Calculated properties

At the DD-r2SCAN level, C on O's site next to Ti on Ga's site in β-Ga2O3 (C2/m) (in its lowest form at each charge) (remark: not checked against measurements) shows a relaxation volume in charge state +1 with the Fermi level at the valence band maximum of 6.0 Å^3, a relaxation volume (charge state +1, electron reservoir at the CBM) of 13.2 Å^3, a dΔE_f/dε for (001) in-plane biaxial strain (positive in tension), q = +1, ε_F = 0 at the VBM of -242 meV/% and a strain sensitivity of the charged-state formation energy at the VBM, q = +1, uniaxial tensile stress along [100], signed per unit tensile strain of -113 meV/%.
At the r2SCAN level, rhodium at the hafnium position in monoclinic hafnia (P2₁/c) (in its lowest form at each charge) (remark: not checked against measurements) shows a relaxation volume in charge state -1 with the Fermi level at the valence band maximum of 1.2 Å^3, a relaxation volume (charge state -1, electron reservoir at the CBM) of 0.3 Å^3, a dΔE_f/dε for (001) in-plane biaxial strain (positive in tension), q = -1, ε_F = 0 at the VBM of 35 meV/% and a strain sensitivity of the charged-state formation energy at the VBM, q = -1, uniaxial tensile stress along [100], signed per unit tensile strain of -51 meV/%.
According to r2SCAN, the bound H–vacancy pair, with the vacancy on the Ti site, in tetragonal Ti₂N (dititanium nitride) (P4₂/mnm) (H next to 3 Ti and 1 N) (remark: rough, from a coarse k-mesh) has a V_rel of -2.7 Å^3.
According to r2SCAN, a substitutional phosphorus atom in cubic Ag (silver) (Fm3̄m) (remark: the same calculation in PBEsol missed its lab check) has a V_rel of -1.4 Å^3, a rate of change of formation energy with (111) in-plane biaxial tensile strain of 10 meV/% and a formation energy change per unit tensile strain under [100] uniaxial stress of 1 meV/%.
According to r2SCAN, a tantalum-on-aluminum antisite defect in tetragonal Al₃Ta (tantalum trialuminide) (I4/mmm) (site of multiplicity 4 and symmetry -4m2, D022 structure) has an Ω_rel (supercell size: 108 sites) of 7.0 Å^3 and a Bader charge of the Ta antisite atom of -0.34 e.
At the HSE06 level, selenium at the oxygen position in monoclinic InGaZnO₄ (IGZO) (P2/m) (with its cations ordered, in its lowest form at each charge) (remark: not checked against measurements) shows a relaxation volume in charge state +2 with the Fermi level at the valence band maximum of 24.3 Å^3, a relaxation volume (charge state +2, electron reservoir at the CBM) of 31.7 Å^3, a dΔE_f/dε for (001) in-plane biaxial strain (positive in tension), q = +2, ε_F = 0 at the VBM of 27 meV/% and a strain sensitivity of the charged-state formation energy at the VBM, q = +2, uniaxial tensile stress along [100], signed per unit tensile strain of -6 meV/%.
At the PBEsol level, Ru on Ir's site in fcc Ir (Fm-3m) (remark: this method missed its lab check) shows a V_rel of -0.8 Å^3, a rate of change of formation energy with (111) in-plane biaxial tensile strain of 27 meV/% and a formation energy change per unit tensile strain under [100] uniaxial stress of 8 meV/%.
At the HSE06 level, boron at the silicon position in alpha-quartz silica (in its lowest form at each charge) (remark: not checked against measurements) shows a relaxation volume ΔV_rel of the 0 charge state of -5.9 Å^3.